Simulation summary

With harmonic transition-state theory on RPBE//rev-vdW-DF2, we obtain for SiI$_3$OCH(CH$_2$N(CH$_3$)$_2$)(CH$_3$)* → SiI$_2$OCH(CH$_2$N(CH$_3$)$_2$)(CH$_3$)* + I* on the Ni/Si-terminated NiSi(111) surface (remark: it probably has a faster way to split) a log10 of the forward rate constant in s⁻¹ at 200 °C of 8.8, a log10 of the forward rate constant in s⁻¹ at 300 °C of 9.6, a log10 of the forward rate constant in s⁻¹ at 400 °C of 10.1, a log10 k$_b$ (s⁻¹ per site, unit coverages) at 300 °C of -1.5 and a log10 of the reaction probability per gas-surface collision at 300 °C of -11.9. Calculations on an O atom (bonded to 3 In and 1 Ga; to 2 In and 2 Ga without the defect; 3.97 Å from the defect) at interstitial H (charge +1; as a hydroxyl; nearest metals In at 2.6 Å, In at 2.7 Å, Zn at 2.8 Å, Zn at 3.0 Å and In at 3.1 Å) in low-density a-InGaZnO$_4$ (ρ = 5.53 g/cm³) with r²SCAN (remark: such values missed their lab check; a learned potential made the glass) yield a ¹⁷O quadrupolar coupling constant C_Q of 2.70 MHz and an EFG asymmetry parameter η of 0.54. Calculations on wurtzite AlN with 25% Zn and 25% Si on the cation sublattice (stress-free, one quasi-random Al24Zn12Si12N48 cell) with r2SCAN+rVV10 (remark: not checked against measurements) yield an a-axis length of 3.095 Å and a lattice constant c of 5.005 Å. With HSE, we obtain for Cr on Ga's site in beta-Ga2O3 (C2/m) (charge +2, spin 1/2, on the Ga site with 4 O at a mean 1.84 Å, about Cs symmetry, nucleus: Ga with 4 O at 1.82 to 1.92 Å, 3.06 Å from the atom with the most spin, mean of 2 alike) (remark: the isotropic part lacks core polarization) a smallest-magnitude principal value of the ⁶⁹Ga hyperfine tensor of 34.5 MHz, an intermediate-magnitude principal value of the ⁶⁹Ga hyperfine tensor of 34.6 MHz and a gallium-69 hyperfine parameter along the principal axis of strongest coupling of 44.3 MHz. With ωB97M-V/SMD//B3LYP-D4, we obtain for the aqueous cleavage of the Si-Si bond of SiH2-SiH2 in the ring SiH2(SiH2)4 (a cluster model of amorphous silicon) by F⁻ (3 further explicit waters, etchant at 1 mol/L, associative path) (remark: this method missed its lab check) a complexation free energy at 25 °C (reactant complex minus separated reactants) of 15.1 kJ/mol, an activation free energy from the separated reactants to the first transition state (Si–F bond formation) at 25 °C of 55.0 kJ/mol, a ΔG for forming the first intermediate, an adduct, from the separate reactants at 25 °C of 46.3 kJ/mol, a ΔG of the second intermediate vs. separated reactants (bond broken, new group bound to the center, 25 °C) of 69.8 kJ/mol, a Gibbs free energy of intermediate 3 (bond cleaved, new group on the central atom) relative to the separated reactants at 25 °C of 67.0 kJ/mol and a TS4 Gibbs energy ΔG referenced to the separate reactants at 25 °C (transfer of hydrogen) of 80.6 kJ/mol. Calculations on an isolated pair of neutral F and Sr atoms (lowest electronic state found, the interaction energy over the bare nuclei's repulsion) with scalar-relativistic r2SCAN (remark: not checked against measurements) yield a ratio of the interatomic potential to the unscreened nuclear Coulomb repulsion at 1 Å of 0.0100, a ratio of the interatomic potential to the unscreened nuclear Coulomb repulsion at 1.1 Å of 0.00665, a ratio of the interatomic potential to the unscreened nuclear Coulomb repulsion at 1.2 Å of 0.00426, a ratio of the interatomic potential to the unscreened nuclear Coulomb repulsion at 1.3 Å of 0.00248, a ratio of the interatomic potential to the unscreened nuclear Coulomb repulsion at 1.4 Å of 0.00109 and a ratio of the interatomic potential to the unscreened nuclear Coulomb repulsion at 1.5 Å of 1.35e-05. Calculations on an N atom (in C6H18N3Ti; bonded to 2 C and Ti, and to Mo of the surface; one of 2 alike) of the adsorbed product of the step Ti(NMe2)4 → Ti(NMe2)3* + NMe2* on bare (110)-oriented molybdenum surface (coverage 0.89 per nm²) with RPBE ΔSCF on r2SCAN+rVV10 geometries (remark: not checked against measurements; the product may have lower forms) yield a ΔBE(N 1s) relative to N bound to 2 C and Ti in TDMAT vapor, with the surface's pre-adsorption work function φ added of 0.24 eV. With r2SCAN+rVV10, we obtain for a free-standing (0001) film of 6 cation layers cut from wurtzite (P63mc) AlN (2×2 cell, with 2 × (F⁻ added on the positive face and H⁺ added on the negative face) per 33 Å² cell) (remark: not checked against measurements) a mean d(M–N_3c) at the P⁻ surface of 1.79 Å, an avg. N Bader charge (bound to 3 cations, negative polar face) of -2.36 e, a mean bond length ⟨d⟩ between NH and its 3 cation neighbours on the face with negative bound charge of 1.89 Å and an average Bader charge of NH coordinated to 3 cations on the negatively polarized surface of -1.63 e. Calculations on initially bare Al(100), after adsorbing 6.3 O per nm² (1.27 nm² cell) with r2SCAN+rVV10 (remark: a rebuilt layer, which a real surface needn't reach; from a provisional projection) yield an arithmetic mean of the O-Al ICOHP over added O atoms bonded to 3 Al of -5.09 eV and an average O–Al ICOBI of added O atoms coordinated to 3 Al of 0.52. Calculations on a two-atom system of uncharged B and Au in free space (lowest electronic state found, spin-unrestricted) with scalar-relativistic r2SCAN yield a net number of unpaired spins at a separation of 0.5 Å of 2, a net number of unpaired spins at a separation of 0.6 Å of 2, a net number of unpaired spins at a separation of 0.7 Å of 0.00, a net number of unpaired spins at a separation of 0.8 Å of 0.00, a net number of unpaired spins at a separation of 0.9 Å of 0.00 and a net number of unpaired spins at a separation of 1 Å of 0.00. With HSE, we obtain for a vacancy on the Mo sublattice paired with a neighbouring H adatom in free-standing monolayer 2H-MoSe$_2$ (remark: such values missed their lab check) a (+1/0) CTL above the VBM of 0.20 eV, a (+1/0) CTL below the CBM of 1.78 eV, an ε(+1/0) − E$_{vac}$ of -5.52 eV, a (0/-1) CTL above the VBM of 1.09 eV, a (0/-1) CTL below the CBM of 0.89 eV and an ε(0/-1) − E$_{vac}$ of -4.63 eV. With PW6B95-D3(BJ)//ωB97X-D3(BJ), we obtain for the reactant complex of the gas-phase reaction Ru(C2H5)Cp(CO) + Si(OH)(CH3)(OSiH3)2 → RuH(OSi(CH3)(OSiH3)2)(C2H5)Cp(CO) (singlet; second reactant: a molecular model of a silanol beside a methyl; surface modeled: a low-k organosilicate) (remark: not checked against measurements) a 298 K enthalpy referenced to the isolated reactants of -46.5 kJ/mol. With ωB97M-V//ωB97X-D3(BJ), we obtain for gaseous Si(OH)2(OEt)2 (name: diethoxydihydroxysilane) a ΔE for cation relaxation from the neutral equilibrium structure of -0.77 eV. Calculations on the gas-phase dissociation nPrNH2⁺ → C2H5⁺ + CH2NH2 (parent molecule: propylamine) with ωB97M-V//ωB97X-D3(BJ) (remark: not checked against measurements) yield an energy of dissociation at 0 K of 2.76 eV. With LAK on r2SCAN geometries, we obtain for a Ga atom (neighbours O at 1.85, 1.88, 1.89 and 2.05 Å; nearest metal Ga at 2.71 Å; 1.48 Å from the defect) at an O vacancy (charge +1; the missing O was bonded to 3 Ga; nearest metals Ga at 1.5 Å, Ga at 1.9 Å, Ga at 2.1 Å, Ga at 3.2 Å and Ga at 3.5 Å) in amorphous In-Ga oxide (In:Ga = 1:5) (remark: not checked against measurements; a learned potential made the glass; the isotropic part lacks core polarization; this form is never the stable one in HSE06) an isotropic ⁶⁹Ga hyperfine interaction A$_{iso}$ of 321 MHz, a smallest-magnitude principal value of the ⁶⁹Ga hyperfine tensor of 295 MHz, a ⁶⁹Ga hyperfine principal value (intermediate in magnitude) of 299 MHz and a ⁶⁹Ga HFC tensor principal value of greatest magnitude of 368 MHz. Calculations on the θ-CuAl$_2$ (112)[1$\bar{1}$0] symmetric tilt grain boundary with Mn replacing Al (1.21 solute atoms per nm²) with GGA-PBEsol (remark: may include another fault beside the boundary; a lower structure may exist) yield a moment on the Mn solute atom of 3.17 μ_B. Calculations on Co(CO)$_3$(NO) on clean CoSi$_2$(111) with a Si-Co-Si trilayer termination (coverage 0.91 per nm², intact) with rev-vdW-DF2 (remark: at best metastable, as a reacted form is lower in r2SCAN+rVV10) yield a min. d(N–Co), adsorbate N to surface Co of 1.90 Å. Calculations on the Si vacancy on Ni/Si-terminated fluorite NiSi2(110) (ideal cut) with GGA-PBEsol (remark: the same calculation in r2SCAN missed its lab check on pure metals' adatoms; this ideal face wouldn't be stable in equilibrium) yield an E$_m$ (∥ [$\bar{1}$10]) of 1.07 eV and an E$_m$ (⊥ [$\bar{1}$10]) of 1.23 eV. With rev-vdW-DF2, we obtain for a supported Au_6 cluster on bare m-HfO$_2$($\bar{1}$11) (lowest form found, unreacted with the surface) (remark: the same calculation in r2SCAN+rVV10 missed its lab check; rests on an intact structure that is metastable against reacting with the surface) a binding energy per atom relative to isolated adatoms (positive = bound) of 1.28 eV, a detachment energy of one atom to an isolated adatom of 1.98 eV, a formation energy per atom with respect to bulk metal of 0.95 eV, an E$_{bind}$ per atom, free-atom reference (positive = stable) of 2.42 eV, a binding energy relative to separate adsorbed clusters of 4 and 2 atoms (positive if bound) of 0.69 eV and a binding energy relative to separate adsorbed clusters of 3 and 3 atoms (positive if bound) of 2.19 eV. Calculations on Bi-doped InP (F-43m, 6.25% of P sites substituted, 1.2×10²¹ cm⁻³) (periodic array of neutral dopants, at the undoped r2SCAN+rVV10 lattice, no spin-orbit coupling) with TASK on r2SCAN geometries (remark: not checked against measurements) yield a mean energy of the Bi p level in the valence band (above the valence band edge) of -0.77 eV, a bottom of the Bi p level in the valence band (above the valence band edge) of -1.04 eV, a top of the Bi p level in the valence band (above the valence band edge) of -0.62 eV, a filling of the Bi p level in the valence band of 100 % and a share on Bi of the Bi p level in the valence band of 30 %. Calculations on SiH4 adsorbed on methylated amorphous SiO2 (a model of SiOCH), with 2.8 Si-CH3 and 1.4 OH per nm² (1.45 nm² cell) with transition-state theory on r2SCAN+rVV10 (remark: not checked against measurements; one patch of a glass that a learned potential made; the slab may have a lower form) yield an activation energy of non-dissociative desorption at 250 °C (Arrhenius) of 0.17 eV, a log10 of the pre-exponential for desorption of the adsorbed molecule without reaction, in s⁻¹, at 250 °C of 13.8, a 150 °C rate constant for desorption as the intact molecule, as log10(k/s⁻¹) of 11.8, a 250 °C rate constant for desorption as the intact molecule, as log10(k/s⁻¹) of 12.2, a 350 °C rate constant for desorption as the intact molecule, as log10(k/s⁻¹) of 12.5 and a 450 °C rate constant for desorption as the intact molecule, as log10(k/s⁻¹) of 12.6. With rev-vdW-DF2 with spin-orbit coupling, we obtain for an antiparallel WS$_2$-on-MoS$_2$ heterobilayer with AbA CbC stacking (sites lettered from the bottom, anions in capitals, strained to a common lattice) (remark: not checked against measurements) an E$_v$(Γ) vs. top-surface vacuum level of -5.638 eV, a layer-resolved VBM weight (layer 1, numbered bottom to top) of 41 %, a layer-resolved VBM weight (layer 2, numbered bottom to top) of 59 %, a CBM at K vs. vacuum (top surface) of -4.401 eV, a layer 1 contribution to the CBM (layers counted from the bottom) of 100 % and a layer 2 contribution to the CBM (layers counted from the bottom) of 0.00 %. Calculations on the first transition state in the aqueous cleavage of the B-F bond of [B(OH)2F-F]⁻ by water (3 further explicit waters, in pure water, dissociative path; at this point: B-F breaks) with ωB97M-V/SMD//B3LYP-D4 yield a Wiberg bond order between the central B and the leaving F of 0.18, a q$_{IAO}$(central B) of 1.00 e and a partial charge on the leaving fluorine from intrinsic atomic orbital analysis of -0.66 e. Calculations on H-decorated O vacancy near the interface of amorphous HfO$_2$ on amorphous In$_2$O$_3$ (1.3 Å into the amorphous In2O3 from interface 1) with HISS (remark: one site in one model; shallow levels aren't counted; the passivant doesn't stay bonded at the defect; its depth differs with its charge) yield a Fermi-level-independent charge state in the band gap of amorphous In$_2$O$_3$ of 3 e.